Calculated properties

At the r²SCAN level, AgCuCl6 in R-3 shows a volume of 22 Å³/atom.